First-principles data

- trigonal InGaSeTe (P3m1): PBE+D3(BJ) (remark: without LO-TO splitting) highest-frequency Γ mode without LO–TO splitting 250 cm-1
- orthorhombic HfZrN (Cmmm): DFT-PBEsol (remark: without LO-TO splitting) highest-frequency Γ mode without LO–TO splitting 567 cm-1
- trigonal InGa2Sb2Bi (P3m1): PET-OMAD-S (machine-learned potential) (remark: without LO-TO splitting) highest-frequency Γ mode without LO–TO splitting 202 cm-1
- orthorhombic TiPdSi2 (Pmc21): MACE-MPA-0 (machine-learned potential) (remark: without LO-TO splitting) highest-frequency Γ mode without LO–TO splitting 344 cm-1